Sr3In2Al2 in Immm; r2SCAN; L* value: 74; a* value: 0.00; colour coordinate b*: 2; chroma C*: 2
LiCe2Ir4Si3 in P-4m2; r2SCAN; theoretical band-gap energy (incl. SOC): 0.00 eV
PbInBrF2 in P21/m; r2SCAN+rVV10; shortest In–F bond length: 2.47 angstrom; shortest Pb–F bond length: 2.47 angstrom; shortest Pb–Br bond length: 3.09 angstrom
KAgYCl6 in C2; r2SCAN+rVV10; VB1–VB2 splitting in the spin channel of the VBM: 0.14 eV
HfTi2O6 in C2/m; r2SCAN; average Bader volume of Hf: 10.3 Å^3; average Bader volume of Ti: 6.9 Å^3; average Bader volume of O: 13.2 Å^3
Na2Tl2Se3 in C2/m; HSE06; theoretical minimum direct band gap: 0.97 eV; theoretical band-gap energy (incl. SOC): 0.74 eV; theoretical minimum direct band gap with spin-orbit coupling: 0.95 eV
LiSc(CO3)2 in R-3; r2SCAN; energy separation between the two highest valence bands: 0.21 eV
Ca3Cu2Al7 in R-3m; r2SCAN; interband ε2 at 0.5 eV: 85; interband ε2 at 0.75 eV: 46; interband ε2 at 1 eV: 33; interband ε2 at 1.25 eV: 29; interband ε2 at 1.5 eV: 24; interband ε2 at 2 eV: 21